DFT results

According to RPBE//r2SCAN+rVV10, the reaction O-Co(C5H5)* + H2O2 → O-Co(OOH)* + CpH (co-reactant's ligand exchange; following O-H* + CoCp2 → O-Co(C5H5)* + CpH; the grafted Co is bonded to one O and one OH of the surface) on SiO2(101) surface (α-cristobalite) bearing 4.9 OH/nm² as single silanols (1.63 nm² surface cell) (remark: r2SCAN+rVV10 missed its lab check on barriers; a lower path may exist; a spin crossing wasn't calculated; the reference surface isn't in its lowest form; the reference surface relaxed to a lower form; the surface rearranged as it relaxed) has an activation energy from the adsorbed state of 1.15 eV, a ΔETS with reactants at infinite separation as reference of 0.54 eV, an energy barrier of the reverse surface reaction, from adsorbed products of 0.77 eV and a ΔE‡_overall, largest rise from any state to a subsequent one, desorption step included of 1.15 eV.